First-principles data

## CrMn₂Ni intermetallic in P4/mmm, #123, +1.5% uniaxial strain along [100], other dimensions held
LAK results
D(E) averaged from about 0.2 eV below to about 0.2 eV above E_F: 0.952 states/eV per atom
average electron speed at the Fermi level: 2.050 10⁵ m/s
degree of spin polarisation around E_F: -24.46 %
maximum local spin moment: 3.737 Bohr magnetons

## Y2Lu2O in P4/mmm
HSE results
calculated band gap: 0.00 eV

## MgTiAgIn intermetallic in P4mm, #99
GGA-PBEsol results
bulk modulus K: 81 GPa

## Al5As3Sb2 in Imm2, +2% biaxial strain in the (001) plane
TM results
strain energy E_s: 5.680 meV atom⁻¹
average in-plane stress (σ_xx + σ_yy)/2 (tensile > 0): 1.786 GPa